According to DFT (r2SCAN), N_O in amorphous In-Ga-Zn-O (In:Ga:Zn = 3:2:1) (at an O site originally bonded to Ga at 1.89 Å, Zn at 1.94 Å, In at 2.18 Å, In at 2.49 Å, Fermi level at the conduction band minimum, against ½N2 and ½O2) (remark: a learned potential made the glass; not checked against measurements, and a related check on crystals missed; one site in one model) has a charged-state formation energy (q = +1) of 5.61 eV and a charged-state formation energy (q = -1) of 4.08 eV.

At the DFT (r2SCAN) level, N replacing Si at a stacking fault with (110) fault plane in MoSi2 in I4/mmm (with a shift of 1/4[1-11]) shows a Q_Bader(N), site nearest the fault plane of -1.83 e, a nearest-neighbour distance of N at the site closest to the fault plane of 1.865 Å, a QTAIM charge of N at a site remote from the fault of -1.78 e, a distance between N and its closest neighboring atom, far from the fault of 1.752 Å and a relaxation volume at a bulk-like site far from the fault plane of -1.1 Å3.

According to TASK on r2SCAN+rVV10 geometries, 2H-MoTe2 (P63/mmc) with Nb on 12.5% of the Mo sites (1.6×10²¹ cm⁻³) (bulk layered crystal, periodic array of neutral dopants, at the undoped r2SCAN+rVV10 lattice, no spin-orbit coupling) (remark: the same calculation in HSE06 missed its lab check) has a Burstein–Moss shift ΔE_BM (undoped host, rigid bands, same hole concentration) of 0.194 eV, a plasma effective mass of holes (undoped host, rigid bands, same carrier density) of 1.26 m₀ and an unscreened plasma energy of the undoped host in the rigid-band approximation at the same hole concentration of 1.33 eV.

According to r2SCAN+rVV10//rev-vdW-DF2, the reaction Mo((CH3)3CNH)(NH3)* → Mo((CH3)3CN)(NH3)* + H* on Mo/N-terminated β-Mo2N(001) (remark: this method puts whole depositions too far uphill) has a ΔE of reaction with adsorbates at infinite separation of -0.22 eV.

At the HSE06-D3//r2SCAN+rVV10 level, atomic Cl on hydroxylated m-HfO2(001) (7.6 bridging OH/nm²) (coverage 0.95 per nm²) (remark: not checked against measurements) shows a binding energy to the surface (negative if bound) of -1.23 eV and an E_ads (vs. ½ Cl2) of 0.09 eV.

At the LAK on r2SCAN geometries level, an O atom (bonded to 2 In and 2 Zn; 3.12 Å from the defect) at an O vacancy (charge 0; the missing O was bonded to 1 Ga and 2 Zn; nearest metals Ga at 1.6 Å, Zn at 1.7 Å, Zn at 1.7 Å, Zn at 3.0 Å and Zn at 3.2 Å) in amorphous In-Ga-Zn oxide (In:Ga:Zn = 5:1:3) (remark: such values missed their lab check; a learned potential made the glass) shows a ¹⁷O quadrupole coupling constant (C_Q) of 3.50 MHz.

At the DFT (r2SCAN) level, Si substituting for Al at the coincidence interface of Al-terminated θ-CuAl2(001) with TiN(001) (substituting for Al 1.7 Å from the interface plane, one solute atom per 0.72 nm², matched at 1:4 surface cells, rotated by 0°, TiN strained by 0.3% and 0.3%) (remark: not checked against measurements; an idealized interface, with no sites tried inside the TiN; the solute relaxes over 1 Å off that site) shows a segregation energy E_seg (zero: solute substituting in bulk CuAl2, negative: bound) of -0.01 eV.

At the DD-RSH-CAM level, Ti on Hf's site in HfZrO4 in P21 (an ordered alloy) (remark: less sure for a partly filled d or f shell; this method missed its lab check) shows a (0/-) thermodynamic transition level above the valence band edge of 4.16 eV, a (0/-) thermodynamic transition level below the conduction band edge of 2.58 eV, a (-/2-) thermodynamic transition level above the valence band edge of 5.74 eV and a (-/2-) thermodynamic transition level below the conduction band edge of 1.00 eV.

At the TASK level, an H interstitial near where Al2O3 meets the (0001) face of GaN (1.3 Å into the GaN from interface 1, the Ga face, (0001), of GaN against Al2O3, bonded to 1 N at charge +1, bonded to 1 Ga at charge -1) (remark: one site in one model; its depth differs with its charge; the same calculation in HSE06 missed its lab check) shows a Fermi level position above the GaN VBM where the stable charge state changes between +1 and -1 of 2.07 eV.

According to HSE06 on r2SCAN geometries, AsIn in F-43m (in tension along [110], other stresses relaxed) (remark: on a coarse k-mesh that may miss the band edges) has an E_g at σ_max(r2SCAN) of 0.11 eV.

At the hybrid DFT (HSE06) level, an O vacancy in a stack of amorphous HfO2 between W(110) electrodes with 6.2 more O per nm² (3.6 Å from the electrode's outer plane at interface 2, in the amorphous HfO2, at a site bonded to 4 Hf, 8.8×10¹³ per cm²) (remark: one site in one model) shows a change in the electrode's Bader electron count caused by the defect of -0.03 and a closest Hf-Hf approach across the vacancy of 3.27 Å.

According to r2SCAN-D4//ωB97X-D3(BJ), the gas-phase dissociative ionization e⁻ + thd → (CH3)3CCCHC(O)C(CH3)3 + O⁺ + 2 e⁻ (parent molecule: the neutral radical of the 2,2,6,6-tetramethyl-3,5-heptanedionato ligand) (remark: not checked against measurements) has a thermodynamic energy threshold E_thr at 0 K of 19.07 eV.

According to DFT (r2SCAN), an In atom (bonded to 6 O; 3.05 Å from the defect) at interstitial H (charge +1; as a hydroxyl; nearest metals Zn at 2.4 Å, Ga at 2.5 Å, In at 2.8 Å, In at 2.9 Å and Zn at 2.9 Å) in amorphous InGaZnO4 (remark: such values missed their lab check, which had only other elements; a learned potential made the glass; includes a lasting rearrangement of the glass; the sign means little, as η is near 1) has a C_Q (e²qQ/h) of ¹¹⁵In of -135 MHz and a quadrupolar asymmetry of 0.90.

At the ωB97M-V//ωB97X-D3(BJ) level, the gas-phase ion-pair formation e⁻ + Mn(OAc) → Mn⁺ + OAc⁻ + e⁻ (remark: not checked against measurements) shows a thermodynamic energy threshold E_thr at 0 K of 7.90 eV.

According to harmonic transition-state theory on optB88-vdW//rev-vdW-DF2, *CH3CHCH → *CH3CCH + *H over Ru(10-11) (remark: the same calculation in rev-vdW-DF2 missed its lab check on barriers) has a log10 of the forward rate constant in s⁻¹ at 200 °C of 11.7, a log10 of the forward rate constant in s⁻¹ at 300 °C of 11.9, a log10 of the forward rate constant in s⁻¹ at 400 °C of 12.1 and a log10 of the site-normalized backward rate constant in s⁻¹ at unit coverages, 300 °C of 5.9.

At the DFT (PBEsol) level, polar orthorhombic (Pca21) HfO2 with 50% Zr on the cation sites, the dopants filling adjacent cation planes in turn, normal to the a axis (stress-free, Hf16Zr16O64 cell) (remark: not checked against measurements) shows a Hill average of the bulk modulus, K_H of 215 GPa and a G_VRH of 109 GPa.

According to hybrid DFT (HSE06), S on O's site in alpha-Al2O3 in R-3c (net spin 1 μB at charge +1 and 0 μB at charge 0) (remark: one charge is never the lowest (negative U); such values missed their lab check) has a 0 K emission peak width (FWHM) for capture of a CBM electron by the +1 charge state of 0.74 eV.

At the rev-vdW-DF2//r2SCAN+rVV10 level, the reaction Hacac → acac* + H* (by O-H scission; Hacac = acetylacetone (enol)) on bare tungsten(110) (1.13 nm² cell) (remark: not checked against measurements) shows a reaction energy from the separated reactants to the adsorbed products of -3.84 eV.

According to B2GP-PLYP-D3(BJ)//ωB97X-D3(BJ), the reaction Co(SiH3)(g) → Co(g) + SiH3(g) (remark: not checked against measurements) has a bond strength (BDE, 0 K) of 2.51 eV.

According to DFT (r2SCAN), wurtzite GaN with Si on 6.25% of the cation sites and compensating vacancies on 2.08% of the cation sites (stress-free, one quasi-random Ga44Si3N48 cell, uniform polarization reversal through the layered hexagonal structure) (remark: not checked against measurements) has an energy barrier to polarisation reversal, ΔE_b of 464.9 meV per formula unit, an energy of the polarization-reversed state with respect to the starting state, for a fixed dopant arrangement of -0.1 meV per formula unit and a c-axis spontaneous polarization, half the polarization change on switching of 135.4 μC/cm².

At the r2SCAN+rVV10 with HSE06 band edges level, Se on S's site in 3R-MoS2 in R3m (on the 3a site with 3 Mo neighbours at a mean 2.40 Å, in the growth that favours it most, with chemical potentials relative to the elements of 0 eV for Se and -0.35 eV for S) (remark: not checked against measurements) shows a defect formation energy of the 0 charge state for E_F at the valence band edge of 0.02 eV and an E_form (E_F at midgap) of 0.02 eV.

According to RPBE//rev-vdW-DF2, H2* → 2 H* on EtCp-precovered Rh(111) (2.5 EtCp/nm²) (1.57 nm² cell) has a reverse barrier referenced to the products adsorbed separately of 0.74 eV and an E_TS − E(gas-phase reactant) of 0.31 eV.

According to DFT (r2SCAN), substitutional N on the O site in amorphous In-Ga-O (In:Ga = 1:5) (at an O site originally bonded to Ga at 1.87 Å, Ga at 1.89 Å, In at 2.13 Å, Fermi level at the conduction band minimum, against ½N2 and ½O2) (remark: a learned potential made the glass; not checked against measurements, and a related check on crystals missed; a single hole may be bound too weakly; one site in one model) has a charged-state formation energy (q = 0) of 4.46 eV.

At the ωB97M-V//ωB97X-D3(BJ) level, the gas-phase reaction e + AlCl(OSiH3) → AlCl + SiH3O⁺ + 2e with rearrangement of the cation (remark: not checked against measurements) shows a thermodynamic energy threshold E_thr at 0 K of 9.60 eV.

According to DFT (r2SCAN), O vacancy (V_O) in an MIM stack of amorphous ZrO2 with Pt(111) electrodes (7.7 Å from the electrode's outer plane at interface 1, in the amorphous ZrO2, at a site bonded to 4 Zr, 9.9×10¹³ per cm²) (remark: one site in one model; the defect moves or rebonds away from this site; includes another atom's leaving its site) has a defect charge q for the Fermi level at that of the electrode of 2 e, a change in the electrode's Bader electron count caused by the defect of 0.73 and a closest Zr-Zr approach across the vacancy of 3.30 Å.

According to ωB97M-V//r2SCAN+rVV10, the reaction Si-H* + HfCp(OMe)3 → Si-OMe* + HfH(C5H5)(OMe)2 (HfCp(OMe)3 = (cyclopentadienyl)trimethoxohafnium) on H/Si(100)-(2×1) at one H per dimer atom (1.18 nm² cell) (remark: not checked against measurements) has a reaction energy from the separated reactants to the adsorbed products of -0.29 eV, a reaction energy to the fully separated products, referenced to the separated reactants of 0.59 eV and a ΔE_des (gaseous product) of 0.87 eV.

At the DFT (r2SCAN) level, O2Si in P3121 (α-quartz structure, in tension along [10-11], other stresses relaxed) (remark: the indices depend on the axes' setting, which may be turned 180° about c from the usual one) shows a lateral strain ε_lat normal to the plane containing the load axis and [-12-10] at 1% longitudinal tensile strain of -0.1 %, a lateral strain ε_lat normal to the plane containing the load axis and [-12-10] at 2.5% longitudinal tensile strain of -0.2 %, a lateral strain ε_lat normal to the plane containing the load axis and [-12-10] at 5% longitudinal tensile strain of -0.5 %, a lateral strain ε_lat normal to the plane containing the load axis and [-12-10] at 7.5% longitudinal tensile strain of -1.5 %, a lateral strain ε_lat normal to the plane containing the load axis and [-12-10] at 8.8% longitudinal tensile strain of -2.1 % and a lateral strain ε_lat normal to the plane containing the load axis and [-12-10] at 10% longitudinal tensile strain of -2.6 %.

At the transition-state theory on r2SCAN+rVV10 level, bis(ethylcyclopentadienyl)ruthenium adsorbed on amorphous MoO3, OH coverage 4.1 nm⁻² (native MoOx model) (1.46 nm² cell) (remark: not checked against measurements; an electron probably moves on adsorption; its electronic state is in doubt; one patch of a glass that a learned potential made; the adsorbed molecule is an ion) shows a k_B T² d ln k_des/dT for molecular desorption at 250 °C of 1.36 eV, a log10 of the pre-exponential for desorption of the adsorbed molecule without reaction, in s⁻¹, at 250 °C of 16.7, a log10 of the rate coefficient for molecular desorption in s⁻¹ at 150 °C of 0.5, a log10 of the rate coefficient for molecular desorption in s⁻¹ at 250 °C of 3.7, a log10 of the rate coefficient for molecular desorption in s⁻¹ at 350 °C of 5.7 and a log10 of the rate coefficient for molecular desorption in s⁻¹ at 450 °C of 7.2.

According to a collision-limit estimate on r2SCAN-D4//PBE0-D3(BJ), the gas-phase reaction Co(CO)2(NO)(OH2) → Co(CO)2(NO) + H2O (remark: not checked against measurements; the program warned about an electronic state) has an upper bound on log10(k∞/s⁻¹) at 200 °C of 10.3, an upper bound on log10(k∞/s⁻¹) at 300 °C of 11.5 and an upper bound on log10(k∞/s⁻¹) at 400 °C of 12.3.

At the DD-RSH-CAM level, interstitial Cl in zinc-blende GaP in F-43m shows a minimum Cl–P interatomic distance in charge state +1 of 2.17 Å and a minimum Cl–Ga interatomic distance in charge state -1 of 2.39 Å.

At the RPBE level, ruthenium–silicon divacancy in Ru2Si in Pnma (remark: the same calculation in r2SCAN missed its lab check on diffusion in compounds; its lowest form is 2 × Ru vacancy plus Ru on Si's site; a lower path may exist) shows an a-axis diffusion barrier of 1.92 eV, an activation energy for diffusion along a (formation + migration), stoichiometric crystal at 300 °C of 5.16 eV, an a-direction migration barrier E_m (reference: lowest metastable intermediate on the path) of 1.54 eV, an activated-state energy for defect transport in the a direction, measured from the unreconstructed structure of 1.45 eV, an activation energy for migration along [010] of 1.87 eV and a Q_b (formation plus migration), stoichiometric composition at 300 °C of 5.11 eV.

At the harmonic transition-state theory on rev-vdW-DF2 level, the reaction IrCl2* → IrCl* + Cl* on Al/Ir-terminated IrAl(110) (remark: this method missed its lab check on barriers; only an estimate, as no saddle converged) shows a log10 of the forward rate constant in s⁻¹ at 200 °C of 9.5, a log10 of the forward rate constant in s⁻¹ at 300 °C of 10.2, a log10 of the forward rate constant in s⁻¹ at 400 °C of 10.6 and a log10 of the site-normalized backward rate constant in s⁻¹ at unit coverages, 300 °C of 9.3.